Calculated properties

Zn6SSeTe4 in P3m1, No. 156; GGA-PBEsol; directionally averaged hole effective mass (harmonic mean): 0.233 m0; modulus of rigidity (Hill average): 24.81 GPa; E_Hill: 64.67 GPa; elastic stiffness constant C11: 88.95 GPa; elastic stiffness constant C12: 40.16 GPa
B2SiGe3P2 in C2; GGA-PBEsol; Vickers hardness (empirical model): 12.89 GPa; longitudinal sound speed in the polycrystalline material: 7.306 km/s; polycrystalline shear wave velocity: 4.503 km/s; θD from elastic constants: 583.9 K
GaInSSe in R3m; r2SCAN meta-GGA (remark: doubtful: the cell may not be fully relaxed); cell volume per atom: 22.2 Å³ per atom
SrRh4P3 in P4/mmm, No. 123; SOGGA; E_form: -0.94 eV/atom
ordered Mg0.25Zn0.75S0.75Se0.25 in Amm2, No. 38, -3% (001) biaxial strain, out-of-plane dimension fixed; DFT-LDA; calculated lowest direct bandgap: 1.898 eV
Ag7Sn in Fm-3m; GAM; frequency of the lowest Γ-point optical mode (negative values denote imaginary frequencies): 68.08 1/cm
Zr2CoNi in P21/m, No. 11, -0.5% (001) biaxial strain; r2SCAN+rVV10; cell volume per atom: 16.0 Å³ per atom
VPdGeSi in Pmn21, No. 31, with the lattice vectors of HfPdGeSi; r2SCAN meta-GGA; frequency of the lowest Γ-point optical mode (negative values denote imaginary frequencies): 82.88 1/cm
PNSe in I212121, No. 24; GGA-PBEsol; static relative permittivity: 10.1
Al3As2Sb in P31m; PET-OMat-S (machine-learned potential); frequency of the lowest Γ-point optical mode (negative values denote imaginary frequencies): 60.41 1/cm; directionally averaged lattice thermal conductivity κL at 300 K: 27.04 W m-1 K-1; κph(300 K) perpendicular to the c axis: 27.82 W m-1 K-1; lattice thermal conductivity κL along c at 300 K: 25.49 W m-1 K-1; isotropic average of the lattice thermal conductivity tensor at 300 K in the absence of isotopic disorder: 27.37 W m-1 K-1
AlNbO4 in I-4m2, No. 119; SCAN+rVV10; calculated E_gap: 2.09 eV
HfPbSe3Te in P3m1, No. 156; r2SCAN+D3(BJ); N(E) within ~0.2 eV of EF: 0.160 states/eV per atom; modulus of rigidity (Hill average): 15.16 GPa; E_Hill: 38.95 GPa; elastic stiffness constant C11: 88.52 GPa; elastic stiffness constant C12: 28.44 GPa; elastic stiffness constant C13: 11.73 GPa
ordered Cs0.75Rb0.25CaAs0.5Sb0.5 in I4mm, No. 107; r2SCAN meta-GGA; static relative permittivity: 11.2
ordered Mo1.5W0.5N in Pmm2, No. 25; r2SCAN meta-GGA; frequency of the lowest Γ-point optical mode (negative values denote imaginary frequencies): 129.0 1/cm
Ge2Sn3 in R3m, +3% biaxial strain in the (0001) plane; GGA-PBEsol; cell volume per atom: 31.2 Å³ per atom
Y2HfN in Immm, No. 71, with the lattice vectors of Sc2HfN; GGA-PBEsol; calculated E_gap: 0.00 eV